Q: What does ωB97X-D3(BJ) give for gaseous SnOBr2⁻ (doublet, anion of: dibromooxotin)?
A: The Hirshfeld charge on the Sn atom is 0.23 e, the Hirshfeld charge on the O atom is -0.52 e, the Hirshfeld charge on each Br atom is -0.35 e, the Hirshfeld spin population on the Sn atom is 0.34, the Hirshfeld spin population on the O atom is 0.46 and the Hirshfeld spin population on each Br atom is 0.10.

Task: estimate the ωB97X-D3(BJ) result for gaseous SnCl3(OiPr)⁻ (doublet, anion of: trichloro(isopropoxo)tin).
Answer: Hirshfeld charge on the Sn atom 0.41 e, least positive Hirshfeld charge on one Cl atom -0.36 e, most positive Hirshfeld charge on one Cl atom -0.31 e, Hirshfeld charge on the isopropoxo ligand -0.38 e, Hirshfeld spin population on the Sn atom 0.45 and lowest Hirshfeld spin population on one Cl atom 0.09

Task: estimate the ωB97X-D3(BJ) result for gaseous SnCl3(NCO)⁻ (doublet, anion of: trichloro(isocyanato)tin).
Answer: Hirshfeld charge on the Sn atom 0.43 e, least positive Hirshfeld charge on one Cl atom -0.35 e, most positive Hirshfeld charge on one Cl atom -0.30 e, Hirshfeld charge on the isocyanato ligand -0.43 e, Hirshfeld spin population on the Sn atom 0.44 and lowest Hirshfeld spin population on one Cl atom 0.09

Task: estimate the ωB97X-D3(BJ) result for gaseous SnF4(thf)⁻ (doublet, in loosely held pieces, anion of: tetrafluoro(tetrahydrofuran)tin).
Answer: Hirshfeld charge on the Sn atom 0.51 e, least positive Hirshfeld charge on one F atom -0.38 e, most positive Hirshfeld charge on one F atom -0.33 e, Hirshfeld spin population on the Sn atom 0.61, lowest Hirshfeld spin population on one F atom 0.04 and highest Hirshfeld spin population on one F atom 0.15

Q: What does ωB97X-D3(BJ) give for gaseous SnH2F (name: fluorodihydridotin)?
A: The Hirshfeld charge on the Sn atom is 0.46 e, the Hirshfeld charge on each H atom is -0.07 e, the Hirshfeld charge on the F atom is -0.32 e, the Hirshfeld spin population on the Sn atom is 0.75, the Hirshfeld spin population on each H atom is 0.10 and the Hirshfeld spin population on the F atom is 0.06.

Task: estimate the ωB97X-D3(BJ) result for gaseous SnH2(OMe)2 (name: dihydridodimethoxotin).
Answer: Hirshfeld charge on the Sn atom 0.62 e, Hirshfeld charge on each lone H on the central Sn -0.07 e and Hirshfeld charge on each methoxo ligand -0.24 e

Q: What does ωB97X-D3(BJ) give for gaseous SnClBr3 (name: tribromochlorotin)?
A: The Hirshfeld charge on the Sn atom is 0.47 e, the Hirshfeld charge on the Cl atom is -0.15 e and the Hirshfeld charge on each Br atom is -0.10 e.

Task: estimate the ωB97X-D3(BJ) result for gaseous SnCl2(py)⁺ (doublet, cation of: dichloro(pyridine)tin).
Answer: Hirshfeld charge on the Sn atom 0.65 e, Hirshfeld charge on each Cl atom -0.08 e, Hirshfeld charge on the pyridine ligand 0.52 e, Hirshfeld spin population on the Sn atom 0.59, Hirshfeld spin population on each Cl atom 0.16 and Hirshfeld spin population on the pyridine ligand 0.09

Q: What does ωB97X-D3(BJ) give for gaseous SnPhCl3 (name: trichloro(phenyl)tin)?
A: The Hirshfeld charge on the Sn atom is 0.55 e, the Hirshfeld charge on the phenyl ligand is 0.00 e and the Hirshfeld charge on each Cl atom is -0.18 e.

Task: estimate the ωB97X-D3(BJ) result for gaseous SnCl4(NMe3) (name: tetrachloro(trimethylamine)tin).
Answer: Hirshfeld charge on the Sn atom 0.52 e, least positive Hirshfeld charge on one Cl atom -0.23 e, most positive Hirshfeld charge on one Cl atom -0.18 e and Hirshfeld charge on the trimethylamine ligand 0.24 e

Task: estimate the ωB97X-D3(BJ) result for gaseous SnCl2(OMe2)⁺ (doublet, cation of: dichloro(dimethyl ether)tin).
Answer: Hirshfeld charge on the Sn atom 0.71 e, Hirshfeld charge on each Cl atom -0.05 e, Hirshfeld charge on the dimethyl ether ligand 0.40 e, Hirshfeld spin population on the Sn atom 0.57, Hirshfeld spin population on each Cl atom 0.18 and Hirshfeld spin population on the dimethyl ether ligand 0.07

Q: What does ωB97X-D3(BJ) give for gaseous SnH3(NH2) (name: amidotrihydridotin)?
A: The Hirshfeld charge on the Sn atom is 0.45 e, the least positive Hirshfeld charge on one lone H on the central Sn is -0.10 e, the most positive Hirshfeld charge on one lone H on the central Sn is -0.09 e and the Hirshfeld charge on the amido ligand is -0.18 e.

Task: estimate the ωB97X-D3(BJ) result for gaseous SnMe3(OCH2CF3) (name: trimethyl(2,2,2-trifluoroethoxo)tin).
Answer: Hirshfeld charge on the Sn atom 0.58 e, Hirshfeld charge on each methyl ligand -0.10 e and Hirshfeld charge on the 2,2,2-trifluoroethoxo ligand -0.29 e

Task: estimate the ωB97X-D3(BJ) result for gaseous SnCl2(OH2)⁻ (doublet, in loosely held pieces, anion of: aquadichlorotin).
Answer: Hirshfeld charge on the Sn atom -0.11 e, Hirshfeld charge on each Cl atom -0.38 e, Hirshfeld spin population on the Sn atom 0.89 and Hirshfeld spin population on each Cl atom 0.06

Task: estimate the ωB97X-D3(BJ) result for gaseous SnCl3(OEt)⁺ (doublet, cation of: trichloro(ethoxo)tin) (remark: the ion is at best metastable).
Answer: Hirshfeld charge on the Sn atom 0.70 e, least positive Hirshfeld charge on one Cl atom -0.05 e, most positive Hirshfeld charge on one Cl atom -0.03 e, Hirshfeld charge on the ethoxo ligand 0.42 e, Hirshfeld spin population on the Sn atom 0.01 and lowest Hirshfeld spin population on one Cl atom 0.00

Task: estimate the ωB97X-D3(BJ) result for gaseous SnCl2(NH2)⁻ (singlet, anion of: amidodichlorotin).
Answer: Hirshfeld charge on the Sn atom 0.16 e, least positive Hirshfeld charge on one Cl atom -0.43 e, most positive Hirshfeld charge on one Cl atom -0.41 e and Hirshfeld charge on the amido ligand -0.31 e